Computed values

Experimentally, BeF2 (amorphous, glass) has a refractive index of 1.27 (at 589 nm). BeF2 (beryllium fluoride) (Fm-3m, #225) was studied in DFT-PBE, where its mean electronic relative permittivity equals 2.541, its long-wavelength refractive index (mean over directions) equals 1.594 and its birefringence (extraordinary less ordinary index) equals 0.000.

Cd3MgS3Se (R3m, #160) was studied in DFT-PBEsol, where its elastic constant C13 equals 41.58 GPa, its elastic constant C33 equals 91.51 GPa, its elastic constant C44 equals 14.56 GPa, its Poisson's ratio (Hill average) equals 0.368, its longitudinal speed of sound in a polycrystal equals 4.254 km/s and its transverse speed of sound in a polycrystal equals 1.944 km/s.